L21 Pd2MnGe: calculated and measured properties

Net moment: calculated: GGA-PBE 1.036 μB/atom; WC 1.015 μB/atom; TPSS 1.025 μB/atom; PW91 1.012 μB/atom; optPBE-vdW 1.042 μB/atom; optB86b-vdW 1.024 μB/atom; r2SCAN+rVV10 1.074 μB/atom; LDA 1.001 μB/atom; HSE 1.135 μB/atom; r²SCAN 1.085 μB/atom; GGA-PBEsol 1.013 μB/atom | expt.: 0.8 μB (saturation moment per atom)
Lattice constant a: calculated: r²SCAN 6.187 Å; GGA-PBEsol 6.121 Å | expt.: 6.174 Å (L21, 298 K); 6.182 Å (L2_1, partially disordered)